| compound | space group | system | functional | remark | result |
|---|---|---|---|---|---|
| PtCd | P4/mmm | averaged over orientations, single crystal with fully diffuse surfaces | RPBE + a Boltzmann size-effect model | not checked against measurements; its bulk resistivity comes from a calculation that missed its lab check | thin-film resistivity at 295 K (5 nm thick) 15.2 μΩ cm; thin-film resistivity at 295 K (10 nm thick) 10.4 μΩ cm; thin-film resistivity at 295 K (20 nm thick) 7.70 μΩ cm; thin-film resistivity at 295 K (50 nm thick) 5.89 μΩ cm |
| Heusler LiIrGa₂ | - | (111) top surface, current along [10-1], single crystal with fully diffuse surfaces | r2SCAN + a Boltzmann size-effect model | not checked against measurements; its bulk resistivity comes from a calculation that missed its lab check | thin-film resistivity at 295 K (5 nm thick) 25.5 μΩ cm; thin-film resistivity at 295 K (10 nm thick) 21.4 μΩ cm; thin-film resistivity at 295 K (20 nm thick) 19.3 μΩ cm |
| β-brass (CuZn) | - | averaged over orientations, single crystal with fully diffuse surfaces | RPBE + a Boltzmann size-effect model | not checked against measurements; its bulk resistivity comes from a calculation that missed its lab check | thin-film resistivity at 295 K (5 nm thick) 11.8 μΩ cm; thin-film resistivity at 295 K (10 nm thick) 8.53 μΩ cm; thin-film resistivity at 295 K (20 nm thick) 6.73 μΩ cm; thin-film resistivity at 295 K (50 nm thick) 5.62 μΩ cm |
| MgIn₃ | Pm-3m | (111) top surface, current in that plane and perpendicular to [10-1], single crystal with fully diffuse surfaces | r2SCAN + a Boltzmann size-effect model | not checked against measurements; its bulk resistivity comes from a calculation that missed its lab check | thin-film resistivity at 295 K (5 nm thick) 16.1 μΩ cm; thin-film resistivity at 295 K (10 nm thick) 12.3 μΩ cm; thin-film resistivity at 295 K (20 nm thick) 10.2 μΩ cm |
| theta-tantalum(III) nitride | - | averaged over orientations, single crystal with fully diffuse surfaces | r2SCAN + SOC + a Boltzmann size-effect model | not checked against measurements; its bulk resistivity comes from a calculation that missed its lab check | thin-film resistivity at 295 K (5 nm thick) 557 μΩ cm; thin-film resistivity at 295 K (10 nm thick) 341 μΩ cm; thin-film resistivity at 295 K (20 nm thick) 215 μΩ cm; thin-film resistivity at 295 K (50 nm thick) 124 μΩ cm |
| CrB-type scandium monosilicide | - | (011) top surface, current in that plane and perpendicular to [100], single crystal with fully diffuse surfaces | r2SCAN + a Boltzmann size-effect model | not checked against measurements; its bulk resistivity comes from a calculation that missed its lab check | thin-film resistivity at 295 K (5 nm thick) 73.3 μΩ cm; thin-film resistivity at 295 K (10 nm thick) 49.7 μΩ cm; thin-film resistivity at 295 K (20 nm thick) 37.9 μΩ cm |
| C49 titanium disilicide | - | (011) top surface, current in that plane and perpendicular to [100], single crystal with fully diffuse surfaces | r2SCAN + a Boltzmann size-effect model | not checked against measurements; its bulk resistivity comes from a calculation that missed its lab check | thin-film resistivity at 295 K (5 nm thick) 83.2 μΩ cm; thin-film resistivity at 295 K (10 nm thick) 60.8 μΩ cm; thin-film resistivity at 295 K (20 nm thick) 48.1 μΩ cm |
| ScNi | Pm-3m | averaged over orientations, single crystal with fully diffuse surfaces | RPBE + a Boltzmann size-effect model | not checked against measurements; its bulk resistivity comes from a calculation that missed its lab check | thin-film resistivity at 295 K (5 nm thick) 16.0 μΩ cm; thin-film resistivity at 295 K (10 nm thick) 12.1 μΩ cm; thin-film resistivity at 295 K (20 nm thick) 10.2 μΩ cm; thin-film resistivity at 295 K (50 nm thick) 9.06 μΩ cm |